Simulation summary

Formula	Case	Functional	Remark	Result
CO2 adsorbed on Al-terminated RuAl(100)	-	rev-vdW-DF2	-	nearest-neighbour O_ads–Al_surf distance 1.90 Å; nearest-neighbour C_ads–Ru_surf distance 2.08 Å; nearest-neighbour C_ads–Al_surf distance 2.38 Å; internal O-C bond length of the adsorbate 1.31 Å
SiPh(OMe)3 adsorbed on amorphous Al2O3 with 7.2 OH per nm²	coverage 0.45 per nm², intact	r2SCAN+rVV10	one small patch, and a learned potential made the glass; the surface is metastable, as it has a lower form	shortest interfacial O-Al bond, adsorbate O to substrate Al 2.03 Å; smallest H-acceptor separation among surface-donated O-H···O hydrogen bonds 1.74 Å; largest change in d(Si–O) from the free to the adsorbed molecule 0.066 Å; largest change in d(C–O) from the free to the adsorbed molecule 0.048 Å